DFT results

formula; space group; case; method; result
TiRu4Al3; I4/mmm; neutral Al vacancy (site 1 of 2), 32-atom cell; DFT-PBEsol; density of states within about 0.4 eV of the Fermi level 0.799 states/eV per atom
D019 Co3Mo; -; -; vdW-DF-C09; "density of states within about 0.4 eV of the Fermi level 1.012 states/eV per atom; spin polarisation near the Fermi level -1.01 %; largest spin moment on one atom 0.155 μB"
Mg2Pt3Sc3; P63/mcm; cobalt on the platinum site, 1 in every 12 substituted; DFT (r2SCAN); density of states within about 0.4 eV of the Fermi level 0.658 states/eV per atom
Au3Cu2In3Pd; P-62m; neutral boron interstitial, simulation box of 27 atoms; r²SCAN+SOC; density of states within about 0.4 eV of the Fermi level 0.275 states/eV per atom